CoNi7 [No. 139]
functional: PBEsol
remark: doubtful
magnetocrystalline anisotropy K per atom (K > 0 for an easy axis): -0.007 meV per atom